Calculations on BaCuTe2O7 (space group Ama2) (at 300 K) with DFT (r2SCAN) yield a 50% quantile of the κ_L-weighted phonon frequency distribution of 54 cm⁻¹ and a 90% quantile of the κ_L-weighted phonon frequency distribution of 202 cm⁻¹.
Calculations on holes in MgGeN2 (space group I-42d) with r2SCAN+SOC yield a Seebeck coefficient (1e+18 cm⁻³ doping, 900 K) of 840 uV/K, a Seebeck coefficient (1e+19 cm⁻³ doping, 900 K) of 642 uV/K, a Seebeck coefficient (1e+20 cm⁻³ doping, 900 K) of 445 uV/K and a Seebeck coefficient (1e+21 cm⁻³ doping, 900 K) of 253 uV/K.
Calculations on potassium 5-azidotetrazolate (KCN7) (space group No. 14) with DFT (r2SCAN) yield an ε_s of 4.3.
Calculations on Bi4O4Se3 (space group No. 38) with r2SCAN+SOC (remark: The undoped crystal's own electrons and holes change the coefficient by 10 μV/K or more up to 10¹⁹ per cm³ at 600 K and up to 10¹⁹ at 900 K, and the second set's often at heavier doping and lower temperature too. Those values hang on the gap, and on giving electrons and holes the same relaxation time. r2SCAN usually makes a gap too narrow. HSE06 gives these bands a gap of 0.71 eV) yield an intrinsic electron or hole concentration at 300 K of 1.6e+16 per cm³, an intrinsic electron or hole concentration at 600 K of 1.9e+18 per cm³ and an intrinsic electron or hole concentration at 900 K of 1.2e+19 per cm³.